Simulation summary

Task: estimate the DFT-PBEsol result for CuNiO2 (space group Pmmm) (+0.5% [010] uniaxial strain).
Answer: volume per atom 10 Å³/atom